Computed values

* TaC (Fm3̄m), [110] tensile deformation with full transverse and shear relaxation: DFT (r2SCAN) (remark: past the first instability in r2SCAN) frequency of the softest non-translational phonon mode in a small supercell under 10% tensile strain (negative values denote imaginary modes) -1.57 THz, frequency of the softest non-translational phonon mode in a small supercell under 12.5% tensile strain (negative values denote imaginary modes) -2.28 THz, frequency of the softest non-translational phonon mode in a small supercell under 20% tensile strain (negative values denote imaginary modes) -3.06 THz, frequency of the softest non-translational phonon mode in a small supercell under 30% tensile strain (negative values denote imaginary modes) -7.54 THz
* IrSi (Pnma), MnP prototype, b < a < c setting, pure shear stress on (101) along [010], other strains free to relax: DFT (r2SCAN) lowest q = 0 optic-mode frequency at shear strain γ = 10.5% (negative for an unstable mode) 2.34 THz, lowest q = 0 optic-mode frequency at shear strain γ = 14% (negative for an unstable mode) 2.41 THz
* HfSi₂ (Cmcm), C49 structure with c < a < b, stretched along [001], all other stresses fully relaxed: DFT (r2SCAN) (remark: past the first instability in r2SCAN) frequency of the softest non-translational phonon mode in a small supercell under 12.5% tensile strain (negative values denote imaginary modes) -2.06 THz, frequency of the softest non-translational phonon mode in a small supercell under 15% tensile strain (negative values denote imaginary modes) -3.55 THz, frequency of the softest non-translational phonon mode in a small supercell under 22.5% tensile strain (negative values denote imaginary modes) -6.40 THz
* Co (P6₃/mmc), under (0001)[11̄00] shear, all other stress components relaxed: DFT (PBEsol) lowest phonon frequency at 8.8% shear strain (small-supercell wavevectors, translational modes excluded, negative if imaginary) 1.66 THz